Computed values

gaseous GeHI (name: iodogermylene) was studied in binary-encounter-Bethe (BEB) theory on Hartree-Fock orbitals with an ωB97M-V threshold (remark: this method missed its lab check), where its maximum total electron-impact ionization cross section equals 9.89 Å².
the reaction Rh(MeCp)(chd)* → Rh(chd)* + (MeCp)* on Rh(111) precovered with 7.6 CO per nm² (1.57 nm² cell, chd: 1,3-cyclohexadiene) was studied in rev-vdW-DF2 (remark: this method missed its lab check on clean surfaces' barriers; the saddle is mainly another motion than the bond's breaking), where its reaction barrier measured from the adsorbed reactant equals 0.37 eV.